Computed values

Co(CH3N(CH3)CH2CHN(CH3)CH3)Cl adsorbed on Co(0001) by rev-vdW-DF2 -> shortest Co_ads–Co_surf distance 2.20 Å, shortest N-Co distance (adsorbate N, surface Co) 2.10 Å, shortest C-Co distance (adsorbate C, surface Co) 2.04 Å, shortest H-Co distance (adsorbate H, surface Co) 1.82 Å, shortest Cl-Co distance (adsorbate Cl, surface Co) 2.35 Å, longest C–N bond in the adsorbed species 1.50 Å